r2SCAN predicts that Nb/AlGaSb2(001) has a γ_int of 0.494 J/m2. r2SCAN gives Ru on InAlAs2(110) a γ_int of 1.10 J/m2. r2SCAN gives Ti5Si3 on AlGaSb2(001) a γ_int of 0.990 J/m2. r2SCAN gives Tb/InAlAs2(001) a γ_int of -3.34 J/m2. r2SCAN gives PtGe2/CdSe(10-10) a γ_int of 0.986 J/m2. r2SCAN predicts that GdSi/InP(001) has a γ_int of -0.323 J/m2. r2SCAN gives Ag/AlGaSb2(001) a γ_int of 0.679 J/m2. r2SCAN predicts that Ca on InAlAs2(110) has a γ_int of -2.48 J/m2. r2SCAN predicts that MoSi2/ZnSe(110) has a γ_int of 2.03 J/m2. r2SCAN gives Sm/Cd2SeTe(001) a γ_int of -2.83 J/m2. r2SCAN gives Ru2Si/CdZnTe2(110) a γ_int of 1.36 J/m2. r2SCAN predicts that Au/InP(110) has a γ_int of 0.507 J/m2. r2SCAN predicts that Pb/ZnTe(110) has a γ_int of 0.254 J/m2. r2SCAN gives Lu3Si5 on SiGe(110) a γ_int of 0.615 J/m2. r2SCAN predicts that Bi/CdZnTe2(110) has a γ_int of 0.460 J/m2. r2SCAN predicts that Zr on ZnS(110) has a γ_int of -1.47 J/m2. r2SCAN predicts that Pt3Si/SiGe(001) has a γ_int of -0.121 J/m2. r2SCAN gives NiSi/GaSb(110) a γ_int of 0.988 J/m2. r2SCAN gives CoSi/GaAs(001) a γ_int of 1.89 J/m2. r2SCAN predicts that YSi/InAs(001) has a γ_int of -0.500 J/m2. r2SCAN predicts that Er3Si5/Ga2AsSb(001) has a γ_int of 0.603 J/m2. r2SCAN predicts that Pb on BeTe(110) has a γ_int of 0.218 J/m2. r2SCAN predicts that Zr5Si3/Ga2AsP(001) has a γ_int of 0.171 J/m2. r2SCAN gives WC/Ge(110) a γ_int of 2.57 J/m2. r2SCAN predicts that Rh2Ge/AlP(001) has a γ_int of 0.675 J/m2. r2SCAN predicts that TiN/CdTe(110) has a γ_int of 1.54 J/m2. r2SCAN gives Zr5Ge3/Si(001) a γ_int of 0.444 J/m2. r2SCAN gives V/AlGaSb2(001) a γ_int of 0.731 J/m2. r2SCAN predicts that Ho/CdZnTe2(110) has a γ_int of -2.23 J/m2. r2SCAN gives Er/ZnTe(110) a γ_int of -1.76 J/m2. r2SCAN gives CoAl/CdZnTe2(110) a γ_int of 1.31 J/m2. r2SCAN gives TiAl/ZnSe(110) a γ_int of 0.147 J/m2.